crystal, symmetry, case, theory, remark, quadrupole coupling eQVzz/h of ⁹¹Zr [MHz], net spin on the atom (in its Voronoi cell) [electrons]
monoclinic ZrO2, "P21/c, #14", "Zr-site La (LaZr), charge +2, spin 3/2, about C1 symmetry, nucleus: Zr with 7 O at 2.01 to 2.35 Å, 6.66 Å from the atom with the most spin", DD-PBE0 on HSE06 geometries, "a lower, rearranged state exists", -43.6, -0.014